## Si on Hf's site near the interface of amorphous HfO2 on amorphous SiO2, 0.3 Å into the amorphous HfO2 from interface 2, at a site bonded to 7 O, Fermi level at the VBM of amorphous HfO2, against Si and hcp Hf
HSE results
remark: one site in one model; not converged with the cell's size; a hybrid's energy for a metal is a doubtful reference; not checked against measurements
defect formation energy in charge state +2: 0.87 eV
defect formation energy in charge state +1: 2.41 eV
defect formation energy in charge state 0: 2.97 eV
defect formation energy in charge state -1: 8.29 eV

## Hf/N-terminated HfN(100) with adsorbed Hf(NH$_{2}$)F$_{3}$
rev-vdW-DF2 results
remark: this method missed its lab check
formation energy referenced to solid Hf and gas-phase HF, NH$_{3}$ and H$_{2}$: -8.89 eV

## aluminum on the indium site near the interface of a-Al$_{2}$O$_{3}$ on a-In$_{3}$GaZn$_{2}$O$_{8}$, 0.1 Å into the amorphous Al2O3 from interface 1, at a site bonded to 5 O, Fermi level at the VBM of amorphous In3GaZn2O8, against fcc Al and tetragonal In
HSE results
remark: one site in one model; a hybrid's energy for a metal is a doubtful reference; not checked against measurements
defect formation energy in charge state +2: -5.59 eV
defect formation energy in charge state +1: -4.33 eV
defect formation energy in charge state 0: -3.55 eV

## CF$_{3}$CCHC(CF$_{3}$)O on θ-CuAl$_{2}$(101), Al/Cu termination
rev-vdW-DF2 results
remark: this method missed its lab check
formation energy relative to H$_{2}$O(g), CH$_{4}$(g), HF(g) and H$_{2}$(g): 7.80 eV

## silicon monovacancy near the interface of Si$_{2}$N$_{2}$O with the (001) face of silicon, 0.9 Å into the Si from interface 1, at a site bonded to 2 N + 2 Si, Fermi level at the VBM of Si, against Si
HSE results
remark: one site in one model; a nearby site is lower; a lower state of another sort isn't counted; includes a wider rearrangement of the stack; its rebonding leaves an atom further out short of a bond; not checked against measurements
defect formation energy in charge state +2: 3.71 eV
defect formation energy in charge state -2: 6.46 eV

## O_i near the a-HfO$_{2}$/a-InGa$_{3}$Zn$_{2}$O$_{8}$ interface, 2.5 Å into the amorphous HfO2 from interface 1, bonded to 2 Hf + 1 O at charge +2, bonded to 3 Hf + 1 Zn at charge -2, Fermi level at the VBM of amorphous InGa3Zn2O8, against O2 molecules
HISS results
remark: one site in one model; its depth differs with its charge; not checked against measurements
defect formation energy in charge state +2: -2.59 eV

## BH2 adsorbed on Rh(111) precovered with 1.3 hfac per nm², 1.57 nm² cell, hfac: hexafluoroacetylacetonate
r2SCAN+rVV10//rev-vdW-DF2 results
remark: the same calculation in rev-vdW-DF2 missed its lab check on clean surfaces; the slab's lower magnetic state isn't used
E$_{form}$ using BH$_{3}$ gas and H$_{2}$ gas as references: -2.50 eV

## CH3CH2O adsorbed on Ru(0001) precovered with 5.9 CH3 per nm², 1.02 nm² cell
optB88-vdW//rev-vdW-DF2 results
remark: the same calculation in rev-vdW-DF2 missed its lab check on clean surfaces
formation energy E$_{f}$ with respect to gaseous CH$_{4}$, H$_{2}$O and H$_{2}$: 0.76 eV
adsorption energy penalty vs. the clean surface (positive = weaker binding): 0.14 eV

## oxygen vacancy near the a-ZrO$_{2}$/a-Al$_{2}$O$_{3}$ interface, 2.0 Å into the amorphous ZrO$_{2}$ from interface 1, site bonded to 3 Zr, E$_{F}$ at the VBM of amorphous ZrO$_{2}$, vs. O$_{2}$ molecules
HISS results
remark: one site in one model; not checked against measurements
defect formation energy in charge state 0: 6.67 eV

## AlCpCl adsorbed on Al/Cu-terminated η2-CuAl(001) (axes b < c < a)
r2SCAN+rVV10//rev-vdW-DF2 results
remark: the same calculation in rev-vdW-DF2 missed its lab check
formation energy referenced to solid Al and gas-phase CH$_{4}$, HCl and H$_{2}$: 4.20 eV

## O_i near the a-HfO$_{2}$/a-Al$_{2}$O$_{3}$ interface, depth 0.9 Å from interface 2 into amorphous Al$_{2}$O$_{3}$, bonded to 2 O (charge +2), to 2 Al + 2 Hf (charge -2), E$_{F}$ at VBM(a-HfO$_{2}$), relative to gas-phase O$_{2}$ molecules
r²SCAN results
remark: one site in one model; the defect moves or rebonds away from this site; not converged with the cell's size; not checked against measurements
defect formation energy in charge state 0: 1.00 eV
defect formation energy in charge state -2: 2.67 eV

## SiHI2 adsorbed on Ni-terminated δ-Ni2Si(100) (axes b < a < c) precovered with 22.9 Ni per nm², cell cross-section 1.05 nm^2
rev-vdW-DF2 results
remark: this method missed its lab check on clean surfaces; an adsorbed state may be short-lived
formation energy E$_{f}$ with respect to gaseous HI, SiH$_{4}$ and H$_{2}$: -4.23 eV

## oxygen vacancy near the interface of germanium (001) with SiO$_{2}$, 0.4 Å into the Ge from interface 2, at a site bonded to 2 Ge, Fermi level at the VBM of Ge, against O2 molecules
HISS results
remark: one site in one model; not checked against measurements
defect formation energy in charge state 0: 2.97 eV
defect formation energy in charge state -1: 5.13 eV
defect formation energy in charge state -2: 5.89 eV

## near-interface Ga vacancy, Al$_{2}$SiO$_{5}$ on (0001) GaN, 3.5 Å inside GaN from interface 1 (GaN Ga face (0001) against Al$_{2}$SiO$_{5}$), bonded to 4 N, E$_{F}$ at the top of the GaN valence band, μ_Ga = μ(α-Ga)
r²SCAN results
remark: one site in one model; includes a wider rearrangement of the stack; not checked against measurements
defect formation energy in charge state +1: 6.20 eV

## interface-adjacent O vacancy in the SiO$_{2}$/4H-SiC(1$\bar{1}$00) heterostructure, 5.5 Å into the amorphous SiO2 from interface 1, at a site bonded to 2 Si, Fermi level at the VBM of 4H-SiC, against O2 molecules
HISS results
remark: one site in one model; not checked against measurements
defect formation energy in charge state +2: 4.77 eV
defect formation energy in charge state +1: 5.92 eV
defect formation energy in charge state 0: 6.54 eV

## SiH$_{2}$Cl adsorbed on Si-terminated IrSi(011) (axes b < a < c) precovered with 8.9 Cl per nm², cell cross-section 1.57 nm^2
rev-vdW-DF2 results
remark: this method missed its lab check on clean surfaces; the layer rearranges into a higher form than its reference, and a lower one may exist
formation energy E$_{f}$ with respect to gaseous SiH$_{4}$, HCl and H$_{2}$: -1.60 eV
adsorption energy penalty vs. the clean surface (positive = weaker binding): 0.83 eV

## C adatom on Si/Ti-terminated Ti$_{5}$Si$_{3}$(0001)
rev-vdW-DF2 results
remark: this method missed its lab check; the program warned about an electronic state; an adsorbed atom has sunk below the surface
E$_{form}$ using CH$_{4}$ gas and H$_{2}$ gas as references: -1.43 eV

## AlH(acac)(ads) on Pt(111), acac: acetylacetonate
r2SCAN+rVV10//rev-vdW-DF2 results
remark: the same calculation in rev-vdW-DF2 missed its lab check; a pose with a barely broken bond is lower; some starts fell apart, so it may be short-lived
formation energy referenced to solid Al and gas-phase CH$_{4}$, H$_{2}$O and H$_{2}$: 1.83 eV

## MoH2(cyclo[CCHCHCHCH])Cp adsorbed on Mo/Si-terminated tetragonal MoSi2(110)
optB88-vdW//rev-vdW-DF2 results
remark: the same calculation in rev-vdW-DF2 missed its lab check; an adsorbate's ring lies on the surface, and has nearly left its metal
reaction energy of formation from solid molybdenum, gaseous CH$_{4}$ and gaseous H$_{2}$: 8.51 eV

## atomic H adsorbed on Al/Co-terminated CoAl(110) precovered with 6.6 H per nm², 0.91 nm² cell
r2SCAN+rVV10//rev-vdW-DF2 results
remark: the same calculation in rev-vdW-DF2 missed its lab check on clean surfaces; the slab's lower magnetic state isn't used
formation energy E$_{f}$ with respect to gaseous H$_{2}$: -0.72 eV
adsorption energy penalty vs. the clean surface (positive = weaker binding): 0.13 eV

## indium on the hafnium site near the interface of a-HfO$_{2}$ on a-In$_{3}$GaZn$_{2}$O$_{8}$, interface 1, 5.7 Å into amorphous HfO$_{2}$, O coordination 6, Fermi energy at the top of the a-In$_{3}$GaZn$_{2}$O$_{8}$ valence band, referenced to tetragonal In and hcp Hf
HISS results
remark: one site in one model; a hybrid's energy for a metal is a doubtful reference; not checked against measurements
defect formation energy in charge state 0: 8.87 eV
defect formation energy in charge state -1: 9.11 eV

## O interstitial in amorphous In-Ga-O (In:Ga = 1:1), average over sites, Fermi energy at the conduction band bottom, with respect to ½O$_{2}$
r²SCAN results
remark: a learned potential made the glass; not checked against measurements, and a related check on crystals missed
formation energy in charge state -2: -0.78 eV

## interstitial O near the interface of nitrided SiO2 on Si(110), 0.4 Å into the amorphous SiO2 from interface 2, bonded to 2 Si at charge 0, Fermi level at the VBM of Si, against O2 molecules
HISS results
remark: one site in one model; the defect moves or rebonds away from this site; not checked against measurements
defect formation energy in charge state 0: -4.21 eV

## nitrogen on the oxygen site near the interface of a-Al$_{2}$O$_{3}$ on a-InGa$_{3}$Zn$_{2}$O$_{8}$, 6.3 Å into the amorphous InGa3Zn2O8 from interface 1, at a site bonded to 1 Ga + 2 In + 1 Zn, Fermi level at the VBM of amorphous InGa3Zn2O8, against N2 molecules and O2 molecules
HISS results
remark: one site in one model; includes a wider rearrangement of the stack; its depth differs with its charge; not checked against measurements
defect formation energy in charge state +2: -0.68 eV